Computed values

AgInSnTeSe3 in P1, No. 1; r²SCAN; harmonic average of the effective mass of holes over crystal directions 0.273 m_0; frequency of the highest optical mode at Γ in the computed cell 225.2 1/cm; formation energy referenced to the I-4 phases of AgInSnTe4 and AgInSnSe4 5.117 meV per atom
Zr2TiCo6Sn3 in Immm; r²SCAN; lowest zone-center optical phonon frequency (negative if imaginary) 108.5 1/cm
PtCu in Pm-3m; HSE06 (remark: without LO-TO splitting); maximum zone-center phonon frequency (no LO-TO splitting) 213 1/cm
LiKAl2S4 in I-4, No. 82; r²SCAN; lowest zone-center optical phonon frequency (negative if imaginary) 96.68 1/cm; orientationally averaged electronic relative permittivity ε_r,∞ 3.889; directionally averaged long-wavelength refractive index 1.972; linear birefringence (e-ray index minus o-ray index) -0.035
TaRhNi4 in F-43m, -0.75% biaxial strain in the (001) plane; HSE06; DOS within ~0.2 eV of E_F 0.619 states/eV per atom; strain energy 1.767 meV per atom; half-trace of the in-plane stress tensor (compression negative) -3.263 GPa
In2Al3As3Bi2 in R3m; r²SCAN (remark: without LO-TO splitting); maximum zone-center phonon frequency (no LO-TO splitting) 337 1/cm
BaAl2SnO6 in P-3m1, No. 164; SevenNet-0+D3(BJ) (machine-learned potential); formation energy from the elements -2.41 eV atom⁻¹
Ba3SeTe2 in P-3m1, No. 164, on the lattice of Pb3SeTe2; HSE06; calculated bandgap 1.65 eV
HfZrAuAg in P4mm; PBEsol; lowest zone-center optical phonon frequency (negative if imaginary) 112.9 1/cm; phonon contribution to the basal-plane electrical resistivity at room temperature 14.69 μΩ cm; phonon-limited resistivity along the c axis at room temperature 17.39 μΩ cm; electron-phonon mass enhancement parameter λ 0.249; 300 K electron mean free path 9.107 nm
Be3ZnS2Se2 in R3m, No. 160; SevenNet-l3i5 (machine-learned potential); formation energy from the elements -0.85 eV atom⁻¹
GaAl4AsSb4 in R3m, No. 160; PET-MAD-S 1.6 (machine-learned potential); V/N 28.2 Å^3/atom
NiAg4 in I4/m; PBEsol; DOS within ~0.4 eV of E_F 0.602 states/eV per atom; G_H 37.43 GPa; Hill-averaged Young's modulus 102.8 GPa; elastic modulus C11 175.3 GPa; elastic modulus C12 103.9 GPa; elastic modulus C13 125.0 GPa